DFT-PBE predicts that the neutral Pt self-interstitial (Pt_i) in Pt2 Si3 (#194) (30-atom cell, Pt-rich) (remark: doubtful: it includes the strain energy of another functional's geometry) has a defect formation energy of 1.5 eV.

DFT-PBE predicts that a neutral Ta-on-Ru antisite (next to 2 Nb and 6 Ti) in Ti4TaNbRu6 (I4mm) (24-atom cell, from the pure elements) has a defect formation energy of 0.8 eV.

DFT-r2SCAN predicts that a neutral O vacancy (V_O) (site 3 of 6) in Al1 Ga1 Mg3 O6 (#160) (44-atom cell, from the pure elements) has a defect formation energy of 6.3 eV.

DFT-PBE gives a neutral Zn vacancy (V_Zn) in Ni2 Si1 Zn3 (#227) (24-atom cell, from the pure elements) a defect formation energy of 1.2 eV.

PET-OMAD-S (machine-learned potential) gives neutral Ca on the Mg site (Ca_Mg) in Ca1 Hf2 Mg1 P4 (#123) (64-atom cell, from the pure elements) a defect formation energy of -1.2 eV.

PET-OMat-S (machine-learned potential) gives a neutral Cr vacancy (V_Cr) in spinel ZnCr2Se4 (28-atom cell, from the pure elements) a defect formation energy of 2.7 eV.

PET-OMAD-S (machine-learned potential) predicts that neutral Se on the Pt site (Se_Pt) (site 1 of 3) in Pt2 Se3 Te1 (#164) (36-atom cell, from the pure elements) (remark: doubtful: it includes the strain energy of another functional's geometry) has a defect formation energy of 1.7 eV.

DFT-PBEsol gives a neutral Mg-on-Al antisite in MgInAlO4 (R3m) (28-atom cell, from the pure elements) a defect formation energy of 3.1 eV.

DFT-PBEsol gives a neutral As vacancy (site 1 of 5) in In4AlAs5 (Cm) (30-atom cell, from the pure elements) (remark: doubtful: it includes the strain energy of another functional's geometry) a defect formation energy of 2.7 eV.

DFT-PBEsol predicts that a neutral Mo vacancy (V_Mo) in Cr2 Mo1 Si6 (#21) (36-atom cell, from the pure elements) has a defect formation energy of 3.1 eV.

MACE-MPA-0+D3(BJ) (machine-learned potential) predicts that a neutral Se vacancy (V_Se) in Mo2 S2 Se1 Te1 (#156) (24-atom cell, from the pure elements) has a defect formation energy of 2.8 eV.

DFT-PBEsol gives neutral Ge on the Mg site (Ge_Mg) in antifluorite Mg2Ge (#225) (24-atom cell, Ge-rich) a defect formation energy of 0.7 eV.

DFT-r2SCAN gives a neutral Pd vacancy in CoPdTe4 (P2/m) (24-atom cell, from the pure elements) (remark: doubtful: it includes the strain energy of another functional's geometry) a defect formation energy of 1.5 eV.

DFT-PBE predicts that a neutral Si vacancy (V_Si) (site 3 of 3) in Ge2 Si3 Sn1 (#44) (30-atom cell, from the pure elements) (remark: doubtful: it includes the strain energy of another functional's geometry) has a defect formation energy of 0.7 eV.

DFT (LDA) gives neutral Ge on the Si site (Ge_Si) in Ge2 N4 Si1 (#9) (28-atom cell, from the pure elements) (remark: doubtful: it includes the strain energy of another functional's geometry) a defect formation energy of 2.0 eV.

DFT-r2SCAN gives a neutral Co-on-Ir antisite in IrCo3Si4 (R3) (32-atom cell, from the pure elements) a defect formation energy of 0.2 eV.

DFT-PBE gives neutral C on the Si site (C_Si) in C1 Ge3 Si3 Sn1 (#160) (32-atom cell, from the pure elements) a defect formation energy of 2.7 eV.

DFT-r2SCAN predicts that neutral N on the Al site (N_Al) (site 3 of 3) in Al3 Ga2 In1 N6 (#6) (24-atom cell, from the pure elements) has a defect formation energy of 9.1 eV.

DFT-r2SCAN predicts that a neutral Nb vacancy (V_Nb) in cubic Laves phase NbCr2 (24-atom cell, Cr-rich) (remark: doubtful: it includes the strain energy of another functional's geometry) has a defect formation energy of 4.6 eV.

PET-MAD-S 1.6 (machine-learned potential) gives a neutral Zr vacancy in ZrTiSi2 (Pmc21) (32-atom cell, from the pure elements) a defect formation energy of 3.6 eV.

PBE+D3 predicts that a neutral As vacancy (V_As) (site 1 of 2) in As3 Ga5 P2 (#119) (30-atom cell, from the pure elements) (remark: doubtful: it includes the strain energy of another functional's geometry) has a defect formation energy of 3.3 eV.

revPBE+D3(BJ) gives a neutral O vacancy (next to 1 Mg and 2 Si) in MgZnSi2O6 (R3) (40-atom cell, from the pure elements) (remark: doubtful: it includes the strain energy of another functional's geometry) a defect formation energy of 6.3 eV.

PET-OMAD-S (machine-learned potential) predicts that a neutral La vacancy (V_La) in La1 Pt2 Si1 (#166) (32-atom cell, from the pure elements) has a defect formation energy of 4.2 eV.

PET-OMAD-S (machine-learned potential) predicts that a neutral Ta vacancy (site 2 of 2) in HfTa2NbC4 (P2/m) (32-atom cell, from the pure elements) has a defect formation energy of 5.6 eV.

DFT-r2SCAN gives a neutral Sb-on-In antisite (site 6 of 6) in In6AsSb5 (P3m1) (36-atom cell, from the pure elements) a defect formation energy of 1.7 eV.

PET-OMat-S (machine-learned potential) gives a neutral Pb vacancy in PbCdSeTe (R3m) (28-atom cell, from the pure elements) a defect formation energy of 1.5 eV.

PET-OMat-S (machine-learned potential) predicts that neutral P on the In site (P_In) (site 3 of 5) in As4 In5 P1 (#8) (30-atom cell, from the pure elements) has a defect formation energy of 1.8 eV.

DFT-PBE predicts that a neutral Ge vacancy (V_Ge) (site 3 of 3) in Ge7 Sn1 (#121) (32-atom cell, Sn-rich) has a defect formation energy of 2.2 eV.

SevenNet-l3i5 (machine-learned potential) gives a neutral Ti vacancy (V_Ti) (site 2 of 2) in K1 La1 O6 Ti2 (#8) (30-atom cell, from the pure elements) a defect formation energy of 14.1 eV.

WC gives a neutral Bi vacancy (V_Bi) in tetrarooseveltite (BiAsO4) (24-atom cell, from the pure elements) (remark: doubtful: it includes the strain energy of another functional's geometry) a defect formation energy of 8.2 eV.

PET-OMat-S (machine-learned potential) predicts that a neutral Ge vacancy (V_Ge) in Ge1 Si3 (#115) (64-atom cell, Si-rich) has a defect formation energy of 3.4 eV.

DFT-PBE gives a neutral Be vacancy (V_Be) in KBBF (KBe2BO3F2) (36-atom cell, from the pure elements) a defect formation energy of 10.0 eV.